Computed values

We ran r2SCAN on rhombohedral Li8HfO6 in R-3 and found that its elongation of the Wulff polyhedron is 1, its equilibrium crystal shape (ECS) flatness is 1.55, its Wulff area fraction of the main facet family is 52 %, its average surface energy of the equilibrium crystal shape is 0.83 J/m², its 5 nm particle formation energy is -2.339 eV/atom and its sphericity of the Wulff shape is 0.85.